First-principles data

According to GFN1-xTB (tight binding), ordered GaP0.75Sb0.25 (I-42m) has an atomic volume of 24 A^3/atom.

According to DFT (PBEsol), Ga3N2As (P3m1) (+2% (10-10) biaxial strain) (remark: without LO-TO splitting) has a highest Γ-point phonon frequency of 612 cm-1.

At the DFT (PBEsol) level, ordered Hg0.25Zn0.75Se0.25Te0.75 (P3m1) shows a lowest zone-centre optic mode frequency (negative when imaginary) of 22.25 cm-1.

According to DFT (PBEsol), Cd2Hg4STe5 (P3m1) (remark: without LO-TO splitting) has a highest Γ-point phonon frequency of 261 cm-1.

At the DFT (PBEsol) level, Fe2Ni3Pt (P4/mmm) shows an atomic volume of 12 A^3/atom.

At the r2SCAN meta-GGA level, AgNi7 (P4/mmm) (remark: without LO-TO splitting) shows a highest Γ-point phonon frequency of 292 cm-1.

According to r2SCAN meta-GGA, Mg2Zn4Se5Te (P3) has an atomic volume of 25 A^3/atom.

At the HSE03 level, HfVGe2 (Imm2) (remark: doubtful: it relaxed to a cell whose proportions differ from the given one's by over 8%) shows an atomic volume of 18 A^3/atom.

According to PBE0, Rb2PdSeS (C2/m) has an incompressibility of 31 GPa.

According to HSE06 hybrid DFT, PbSn4SeTe4 (I4mm) has an atomic volume of 32 A^3/atom.

At the DFT (PBEsol) level, Ga2Al2BiSb3 (C2) (remark: doubtful: the gap is so narrow that the bands may be inverted) shows an effective mass of electrons of 0.02 m_e.

According to PET-OMAD-S (machine-learned potential), ZrTi2Ru (P4mm) has a G_Hill of 52.07 GPa, a Hill-averaged Young's modulus of 137.4 GPa, a C11 of 228.2 GPa, a C12 of 78.99 GPa, a C13 of 91.63 GPa and a C33 of 169.7 GPa.

According to SevenNet-l3i5+D3(BJ) (machine-learned potential), 1T-platinum(IV) sulfide has a lowest zone-centre optic mode frequency (negative when imaginary) of 241.2 cm-1.

According to DFT (PBEsol), ordered In0.8Al0.2As (I-4) has a G_Hill of 28.54 GPa, a Hill-averaged Young's modulus of 73.63 GPa, a C11 of 90.35 GPa, a C12 of 38.97 GPa, a C13 of 45.81 GPa and a C33 of 83.49 GPa.

At the PET-OMat-S (machine-learned potential) level, ilmenite-type MnNiO3 (R-3) shows an atomic volume of 10 A^3/atom.

According to r2SCAN-L, Ca4Au (Pm-3m) has a ΔHf of -0.3 eV atom⁻¹.

According to DFT (PBEsol), Pb4Hg2Se4TeS (Cm) has an atomic volume of 33 A^3/atom.

According to HSE06+D3, GeF4 (I-43m) (at 2 GPa) has an a-axis length of 5.211 Å, a mass density of 3.489 g/cm^3, a nearest-neighbor distance averaged over all atoms of 1.688 Å, a shortest center-to-vertex distance in the F coordination polyhedron of 1.688 Å and a maximum first-shell bond length around fluorine of 1.688 Å. In the lab, GeF4 (I-43m) at ambient pressure shows a density of 3.148 g/cm³ (solid). In the lab, GeF4 (cubic, I-43m) at ambient pressure shows a = 5.485 Å (213 K).

According to HSE06 hybrid DFT, Sc3Sn (P63/mmc) has a lowest zone-centre optic mode frequency (negative when imaginary) of 109.7 cm-1.

According to DFT (PBEsol), LaYW2N6 (Amm2) has an effective mass of electrons of 0.75 m_e.

At the DFT (PBEsol) level, PtPd3Ge2Si2 (Amm2) shows a ΔHf of -0.5 eV atom⁻¹.

According to DFT-LDA, TiTa2NbC4 (Pmm2) has a N(E) within ~0.2 eV of EF of 0.335 states/eV per atom.

According to HSE03+SOC, ZrNbSi (Ima2) has a N(E) within ~0.2 eV of EF of 0.538 states/eV per atom.

According to RS-DDH, lithium hydrogen selenide (Ama2) has a calculated VBM–CBM gap of 4.5 eV.

According to PET-OMat-S (machine-learned potential), LaRh2ZnIn2 (Cccm) has an incompressibility of 95 GPa.

At the DFT (PBEsol) level, SrZrAsPO8 (Cm) shows a ΔHf of -2.6 eV atom⁻¹.

According to HSE06 hybrid DFT, Hg3Zn4Se7 (I-4m2) has a calculated VBM–CBM gap of 1.1 eV.

According to MACE-MPA-0 (machine-learned potential), Sc3GeSe2 (Immm) has a ΔHf of -1.4 eV atom⁻¹.

According to HSE06 hybrid DFT, ordered In0.5Ga0.5As0.25Sb0.75 (Pm) has a calculated VBM–CBM gap of 0.0 eV.

At the HSE06 hybrid DFT level, Au3Pd2In (P-6m2) (on the lattice of Au3Ag2In) shows a calculated VBM–CBM gap of 0.0 eV.

At the vdW-DF2 level, Ba2ZnIn (P4/mmm) shows a calculated VBM–CBM gap of 0.0 eV.

At the MS2 level, NbHfC (P3m1) (remark: doubtful: it includes the strain energy of another functional's geometry) shows a ΔHf of -0.6 eV atom⁻¹.